When a Se_F center (2-fold site) in a sheet of PtOF2 (1/16 substitution) is calculated with GGA-PBEsol, the M_tot per cell is 0.999 μ_B and the maximum spin magnetic moment on a single atom is 0.408 μ_B. When a V_H^0 center (site 1 of 4) in monoclinic ZnN2H4Te (P2_1, no. 4) (supercell of 32 atoms) is calculated with r²SCAN, the M_tot per cell is 1 μ_B. When a Zr_Cu center in cubic CuBC4N4 (P-43m, no. 215) (1/4 substitution) is calculated with optPBE-vdW, the M_tot per cell is 0.999 μ_B and the maximum spin magnetic moment on a single atom is 0.412 μ_B. We ran mTASK on Te substituting for P in Cs2PSe5 (P-1) (1 in 4) and found that its M_tot per cell is 0.997 μ_B and its maximum spin magnetic moment on a single atom is 0.297 μ_B. We ran r²SCAN on Sn substituting for Te in TeO3 (R-3c) (1 in 8) and found that its M_tot per cell is 2 μ_B and its maximum spin magnetic moment on a single atom is 0.194 μ_B. When a V_Li^0 center (11-fold site) in alpha-Li3Sb (biaxial ε_∥ = +2.4% on (0001), 24 atoms/cell) is calculated with GGA-PBEsol (remark: doubtful), the M_tot per cell is 0.099 μ_B and the maximum spin magnetic moment on a single atom is 0.007 μ_B. We ran r²SCAN on a neutral P vacancy (next to 2 Os and 2 P) in α-OsP4 (P21/c) (30-atom cell) and found that its M_tot per cell is 0.979 μ_B and its maximum spin magnetic moment on a single atom is 0.189 μ_B. We ran GGA-PBEsol on a K_i^0 center in tetragonal K2NiBr5 (I4mm, no. 107) (supercell of 32 atoms) (remark: doubtful: the moment doesn't fit the electron count, so bands are partly filled on this k-mesh) and found that its M_tot per cell is 3.198 μ_B and its maximum spin magnetic moment on a single atom is 0.590 μ_B. We ran r²SCAN on a V_Pb^0 center (site 2 of 3) in trigonal Pb5SnSe6 (P-3m1, no. 164) (supercell of 36 atoms) (remark: doubtful: the moment doesn't fit the electron count, so bands are partly filled on this k-mesh) and found that its M_tot per cell is 1.779 μ_B and its maximum spin magnetic moment on a single atom is 0.107 μ_B. We ran GGA-PBEsol on Pb substituting for Ni in B2 NiMn (Pm-3m) (1 in 16) (remark: doubtful) and found that its M_tot per cell is 66.41 μ_B. We ran r²SCAN on a Sb_Zn center (site 1 of 3) in tetragonal CdHgZn6Se8 (P-42m, no. 111) (with 16.7% antimony) and found that its M_tot per cell is 0.960 μ_B and its maximum spin magnetic moment on a single atom is 0.350 μ_B. We ran r²SCAN on a Ca_Nb center in B-Nb2O5 (C2/c, no. 15) (1/8 substitution) and found that its M_tot per cell is 3 μ_B and its maximum spin magnetic moment on a single atom is 1.021 μ_B. We ran r²SCAN on a V_Sc^0 center in cubic Ba2ScFeO6 (Fm-3m, no. 225) (supercell of 40 atoms) (remark: not the ground state) and found that its M_tot per cell is 15 μ_B and its maximum spin magnetic moment on a single atom is 2.434 μ_B. We ran GGA-PBEsol on a V_Mn^0 center in trigonal CaMn2Bi2 (P-3m1, no. 164) (supercell of 30 atoms) (remark: doubtful: the moment doesn't fit the electron count, so bands are partly filled on this k-mesh) and found that its M_tot per cell is 4.284 μ_B and its maximum spin magnetic moment on a single atom is 3.984 μ_B. We ran r²SCAN on a Cu_Mg center in tetragonal SrMg2N2 (P4mm, no. 99) (with 8.33% copper) and found that its M_tot per cell is 1 μ_B and its maximum spin magnetic moment on a single atom is 0.269 μ_B. We ran GGA-PBEsol on a Sn_Ga center in tetragonal LiAgGa2S4 (I-42m, no. 121) (1/8 substitution) (remark: doubtful) and found that its M_tot per cell is 0.109 μ_B and its maximum spin magnetic moment on a single atom is 0.024 μ_B. When a neutral Mn vacancy in Mn2Cr3FeO8 (R-3m) (28-atom cell) is calculated with r²SCAN, the M_tot per cell is 11 μ_B and the maximum spin magnetic moment on a single atom is 4.082 μ_B. We ran r2SCAN+rVV10 on a P_O center (1-fold site) in orthorhombic SeO2 (P2_12_12_1, no. 19) (1/16 substitution) and found that its M_tot per cell is 1 μ_B and its maximum spin magnetic moment on a single atom is 0.484 μ_B. We ran r²SCAN on a Fe_Ru center (7-fold site) in trigonal Ru3Co4Ge2Si2 (P3m1, no. 156) (1/9 substitution) (remark: doubtful) and found that its M_tot per cell is 17.11 μ_B. When Ag substituting for Mg in MgTa2O6 (P42/mnm) (1 in 4) is calculated with LDA (remark: doubtful), the M_tot per cell is 0.333 μ_B and the maximum spin magnetic moment on a single atom is 0.146 μ_B. We ran TASK on a neutral Ba vacancy (site 2 of 2) in BaO2 (Cmce) (24-atom cell) and found that its M_tot per cell is 2 μ_B and its maximum spin magnetic moment on a single atom is 0.242 μ_B. When an As_O center (2-fold site) in trigonal Rb3NaW2O8 (P-3m1, no. 164) (1/16 substitution) is calculated with GGA-PBEsol, the M_tot per cell is 1 μ_B and the maximum spin magnetic moment on a single atom is 0.385 μ_B. When a Lu_Ca center in cubic CaSiO3 perovskite (1/8 substitution) is calculated with GGA-PBEsol (remark: doubtful), the M_tot per cell is 0.332 μ_B and the maximum spin magnetic moment on a single atom is 0.019 μ_B. When a Mo_Ge center (site 2 of 2) in 4H-Ge (1/32 substitution) is calculated with r2SCAN+D3(BJ)-ATM, the M_tot per cell is 2 μ_B and the maximum spin magnetic moment on a single atom is 1.537 μ_B. We ran r2SCAN+rVV10 on Fe substituting for V in MgV2P2O10 (C2/m) (1 in 6) and found that its M_tot per cell is 9 μ_B and its maximum spin magnetic moment on a single atom is 3.290 μ_B. We ran BLYP on Ni substituting for Fe in K2TlFeO4 (I-4) (1 in 4) (remark: not the ground state) and found that its M_tot per cell is 17.93 μ_B and its maximum spin magnetic moment on a single atom is 3.818 μ_B. When a V_Se^0 center (site 1 of 5) in monoclinic HfZr4Se10 (C2/m, no. 12) (supercell of 30 atoms) is calculated with HSE06+D3(BJ) (remark: doubtful), the M_tot per cell is 0.500 μ_B and the maximum spin magnetic moment on a single atom is 0.059 μ_B. When a V_Co^0 center in monoclinic CoTeBr (Cm, no. 8) (supercell of 36 atoms) is calculated with rVV10 (remark: doubtful: it relaxed to a cell whose proportions differ from the given one's by over 8%), the M_tot per cell is 1 μ_B and the maximum spin magnetic moment on a single atom is 0.239 μ_B. We ran r2SCAN+D3(BJ)-ATM on a neutral As vacancy (next to 2 Al and 2 In) in InGa2AlAs4 (Pmm2) (32-atom cell) and found that its M_tot per cell is 0.926 μ_B and its maximum spin magnetic moment on a single atom is 0.109 μ_B. When an O_i^0 center in tetragonal MnPtNi2 (P4/mmm, no. 123) (supercell of 32 atoms) is calculated with r²SCAN (remark: doubtful: two programs disagree under PBEsol), the M_tot per cell is 45.29 μ_B and the maximum spin magnetic moment on a single atom is 3.813 μ_B. We ran GGA-PBEsol on a Na_Ca center in hexagonal CaPdO3 (P6_322, no. 182) (1/6 substitution) (remark: doubtful) and found that its M_tot per cell is 0.006 μ_B and its maximum spin magnetic moment on a single atom is 0.000 μ_B. When W substituting for Mg in MgCN2 (R-3m) (1 in 13) is calculated with LDA, the M_tot per cell is 1.997 μ_B and the maximum spin magnetic moment on a single atom is 1.411 μ_B.